TaIr2 (P2/m) / r2SCAN+rVV10 / average volume per atom 15.1 Å³/atom
CuGaCl4 (I-4) / DD-r2SCANH / theoretical energy band gap 5.60 eV